formula; symmetry; case; method; result
NbS₂F₂; P-1; 2 GPa; rev-vdW-DF2; volume per atom 16 Å³ per atom
RuPdCuGa; Pmmm; -; LDA; "DOS near EF (about ±0.2 eV) 0.799 states/eV per atom; average Fermi velocity 2.922 10⁵ m/s"